{"compound": "GaFeTa2O8", "space_group": "Cm, No. 8", "method": "MACE-MPA-0 (machine-learned potential)", "lowest ω_opt(Γ) (< 0 if imaginary) [cm⁻¹]": 74.76}
{"compound": "CI2OS", "space_group": "P21/c", "method": "HSE06+D3(BJ)", "lowest ω_opt(Γ) (< 0 if imaginary) [cm⁻¹]": 23.11}